Computed values

At the HSE level, the (Ga_{Si} + O_{i}) complex in 4H-SiC in P63mc (in its lowest form at each charge) (remark: the pair may not be bound; not checked against measurements) shows a change in defect formation energy at -1.5% volumetric strain under hydrostatic deformation, charge state -1, Fermi level at the VBM of 320 meV, a change in defect formation energy at +1.5% volumetric strain under hydrostatic deformation, charge state -1, Fermi level at the VBM of -313 meV, an E_form(ε_biax = -2%) − E_form(ε_biax = 0), (001) plane, q = -1, E_F = E_V of 907 meV, an E_form(ε_biax = +2%) − E_form(ε_biax = 0), (001) plane, q = -1, E_F = E_V of -1042 meV, a change in defect formation energy at -1% strain under uniaxial stress along [100] for charge state -1, most favorable orientation, Fermi level at the VBM of -8 meV and a change in defect formation energy at +1% strain under uniaxial stress along [100] for charge state -1, most favorable orientation, Fermi level at the VBM of -294 meV.

According to HSE, the (Nb_{Hf} + H_{i}) complex in monoclinic HfO2 (in its lowest form at each charge) (remark: the supercell may bias an open shell's anisotropy; not checked against measurements) has a change in defect formation energy at -1.5% volumetric strain under hydrostatic deformation, charge state -1, Fermi level at the VBM of 32 meV, a change in defect formation energy at +1.5% volumetric strain under hydrostatic deformation, charge state -1, Fermi level at the VBM of -8 meV, an E_form(ε_biax = -2%) − E_form(ε_biax = 0), (001) plane, q = -1, E_F = E_V of 254 meV, an E_form(ε_biax = +2%) − E_form(ε_biax = 0), (001) plane, q = -1, E_F = E_V of -197 meV, a change in defect formation energy at -1% strain under uniaxial stress along [100], charge state -1, Fermi level at the VBM of 60 meV and a change in defect formation energy at +1% strain under uniaxial stress along [100], charge state -1, Fermi level at the VBM of -62 meV.